DFT results

Task: estimate the r2SCAN meta-GGA result for Sr<sub>4</sub>Au<sub>9</sub>Ga<sub>13</sub> (space group No. 187).
Answer: ρλ product along the least favorable axis 33.0 ×10⁻¹⁶ Ω m²

Task: estimate the r2SCAN meta-GGA result for Sc<sub>2</sub>MnPt<sub>3</sub>Si<sub>4</sub> (space group No. 115).
Answer: ρλ product along the least favorable axis 36.7 ×10⁻¹⁶ Ω m²

Task: estimate the r2SCAN+rVV10 result for BaPt2SnBi (space group P21/m).
Answer: ρλ product along the least favorable axis 51.9 ×10⁻¹⁶ Ω m²

Task: estimate the r2SCAN meta-GGA result for PdAgZn<sub>2</sub> (space group No. 10).
Answer: ρλ product along the least favorable axis 11.6 ×10⁻¹⁶ Ω m²

Q: What does r2SCAN+rVV10 give for RbGa<sub>2</sub>Bi<sub>2</sub> (space group No. 139)?
A: The ρλ product along the least favorable axis is 810 ×10⁻¹⁶ Ω m².

Q: What does r2SCAN meta-GGA give for Ga<sub>3</sub>Al<sub>7</sub> (space group No. 12)?
A: The ρλ product along the least favorable axis is 6.51 ×10⁻¹⁶ Ω m².

Task: estimate the r2SCAN meta-GGA result for Ca2Rh4Ge3Sb (space group P-4m2).
Answer: ρλ product along the least favorable axis 40.3 ×10⁻¹⁶ Ω m²

Task: estimate the r2SCAN meta-GGA result for YTi (space group No. 57).
Answer: ρλ product along the least favorable axis 344 ×10⁻¹⁶ Ω m²